DFT results

- MgBi2 [I4/mmm]: r²SCAN+rVV10 mean net atomic charge of Mg from Bader analysis 1.53 e, mean net atomic charge of Bi from Bader analysis -0.77 e
- calcium metavanadate [Pmn21]: r²SCAN mean net atomic charge of Ca from Bader analysis 1.66 e, mean net atomic charge of V from Bader analysis 2.26 e, mean net atomic charge of O from Bader analysis -1.03 e
- Ni3CuAl2 [Cmmm]: r²SCAN mean net atomic charge of Ni from Bader analysis -1.06 e, mean net atomic charge of Cu from Bader analysis -0.49 e, mean net atomic charge of Al from Bader analysis 1.84 e
- BaPd2In [Pmmn]: r²SCAN mean net atomic charge of Ba from Bader analysis 1.28 e, mean net atomic charge of Pd from Bader analysis -0.76 e, mean net atomic charge of In from Bader analysis 0.23 e
- Hf2Ir [I4/mcm]: r²SCAN mean net atomic charge of Hf from Bader analysis 1.23 e, mean net atomic charge of Ir from Bader analysis -2.47 e
- Ca2Zn16Al [R3m]: r²SCAN mean net atomic charge of Ca from Bader analysis 1.35 e, mean net atomic charge of Zn from Bader analysis -0.20 e, mean net atomic charge of Al from Bader analysis 0.54 e
- Ca2TaPt4Ga3 [P-4m2]: r²SCAN mean net atomic charge of Ca from Bader analysis 1.44 e, mean net atomic charge of Ta from Bader analysis 1.34 e, mean net atomic charge of Pt from Bader analysis -1.33 e, mean net atomic charge of Ga from Bader analysis 0.37 e
- In4GaSn5 [Cmmm]: r²SCAN mean net atomic charge of In from Bader analysis 0.12 e, mean net atomic charge of Ga from Bader analysis -0.06 e, mean net atomic charge of Sn from Bader analysis -0.08 e
- Zn2In3Ga4 [C2/m]: r²SCAN mean net atomic charge of Zn from Bader analysis -0.15 e, mean net atomic charge of In from Bader analysis 0.28 e, mean net atomic charge of Ga from Bader analysis -0.13 e
- C7H5NdO7S [P-1]: r²SCAN+rVV10 mean net atomic charge of Nd from Bader analysis 2.36 e, mean net atomic charge of H from Bader analysis 0.32 e, mean net atomic charge of C from Bader analysis 0.30 e, mean net atomic charge of O from Bader analysis -1.34 e, mean net atomic charge of S from Bader analysis 3.34 e
- ZnIn12Bi3 [P4/mmm]: r²SCAN mean net atomic charge of Zn from Bader analysis -0.08 e, mean net atomic charge of In from Bader analysis 0.09 e, mean net atomic charge of Bi from Bader analysis -0.32 e
- Na2LaHgF8 [P-1]: r²SCAN mean net atomic charge of Na from Bader analysis 0.91 e, mean net atomic charge of La from Bader analysis 2.36 e, mean net atomic charge of Hg from Bader analysis 1.62 e, mean net atomic charge of F from Bader analysis -0.73 e